First-principles data

monoclinic Rh2GeSb in P21/m, No. 11 was studied in r²SCAN, where its interband part of Im ε(ω) at a photon energy of 0.5 eV equals 7.7, its interband part of Im ε(ω) at a photon energy of 0.75 eV equals 12, its interband part of Im ε(ω) at a photon energy of 1 eV equals 20, its interband part of Im ε(ω) at a photon energy of 1.25 eV equals 26, its interband part of Im ε(ω) at a photon energy of 1.5 eV equals 22 and its interband part of Im ε(ω) at a photon energy of 2 eV equals 23. Within r²SCAN, Ba2RhPt in Amm2 is found to have an interband part of Im ε(ω) at a photon energy of 0.5 eV of 6.4, an interband part of Im ε(ω) at a photon energy of 0.75 eV of 8.7, an interband part of Im ε(ω) at a photon energy of 1 eV of 10, an interband part of Im ε(ω) at a photon energy of 1.25 eV of 11, an interband part of Im ε(ω) at a photon energy of 1.5 eV of 13 and an interband part of Im ε(ω) at a photon energy of 2 eV of 13. Within r²SCAN, Sr2Pd4In3Ga in P-4m2 is found to have an interband part of Im ε(ω) at a photon energy of 0.5 eV of 94, an interband part of Im ε(ω) at a photon energy of 0.75 eV of 60, an interband part of Im ε(ω) at a photon energy of 1 eV of 35, an interband part of Im ε(ω) at a photon energy of 1.25 eV of 24, an interband part of Im ε(ω) at a photon energy of 1.5 eV of 18 and an interband part of Im ε(ω) at a photon energy of 2 eV of 8.5. tetragonal HfTa5B4 in P4/m, No. 83 was studied in r²SCAN, where its interband part of Im ε(ω) at a photon energy of 3 eV equals 16 and its interband part of Im ε(ω) at a photon energy of 5 eV equals 12. hexagonal Zr2Fe12P7 in P-6, No. 174 was studied in r²SCAN, where its interband part of Im ε(ω) at a photon energy of 3 eV equals 17 and its interband part of Im ε(ω) at a photon energy of 5 eV equals 9.6. FePd2 in I4/mmm was studied in r²SCAN, where its interband part of Im ε(ω) at a photon energy of 0.5 eV equals 48, its interband part of Im ε(ω) at a photon energy of 0.75 eV equals 29, its interband part of Im ε(ω) at a photon energy of 1 eV equals 20, its interband part of Im ε(ω) at a photon energy of 1.25 eV equals 28, its interband part of Im ε(ω) at a photon energy of 1.5 eV equals 29 and its interband part of Im ε(ω) at a photon energy of 2 eV equals 22. YMgGa3 in Cmcm was studied in r²SCAN, where its interband part of Im ε(ω) at a photon energy of 3 eV equals 21 and its interband part of Im ε(ω) at a photon energy of 5 eV equals 7.8. Within r²SCAN, cubic Y6Mg23Au in Fm-3m, No. 225 is found to have an interband part of Im ε(ω) at a photon energy of 3 eV of 8.0 and an interband part of Im ε(ω) at a photon energy of 5 eV of 2.8. Within r²SCAN, hexagonal SrHgPb in P63mc, No. 186 is found to have an interband part of Im ε(ω) at a photon energy of 0.5 eV of 17, an interband part of Im ε(ω) at a photon energy of 0.75 eV of 19, an interband part of Im ε(ω) at a photon energy of 1 eV of 19, an interband part of Im ε(ω) at a photon energy of 1.25 eV of 22, an interband part of Im ε(ω) at a photon energy of 1.5 eV of 31 and an interband part of Im ε(ω) at a photon energy of 2 eV of 37. Within r²SCAN, cubic FeCoAlSi in F-43m, No. 216 is found to have an interband part of Im ε(ω) at a photon energy of 0.5 eV of 31, an interband part of Im ε(ω) at a photon energy of 0.75 eV of 30, an interband part of Im ε(ω) at a photon energy of 1 eV of 22, an interband part of Im ε(ω) at a photon energy of 1.25 eV of 18, an interband part of Im ε(ω) at a photon energy of 1.5 eV of 17 and an interband part of Im ε(ω) at a photon energy of 2 eV of 18. hexagonal GdPdPtIn in P63mc, No. 186 was studied in r²SCAN, where its interband part of Im ε(ω) at a photon energy of 0.5 eV equals 93, its interband part of Im ε(ω) at a photon energy of 0.75 eV equals 48, its interband part of Im ε(ω) at a photon energy of 1 eV equals 26, its interband part of Im ε(ω) at a photon energy of 1.25 eV equals 19, its interband part of Im ε(ω) at a photon energy of 1.5 eV equals 12 and its interband part of Im ε(ω) at a photon energy of 2 eV equals 8.8. cubic Sr2ZrIrO6 in Fm-3m, No. 225 was studied in r²SCAN, where its interband part of Im ε(ω) at a photon energy of 3 eV equals 0.68 and its interband part of Im ε(ω) at a photon energy of 5 eV equals 2.0.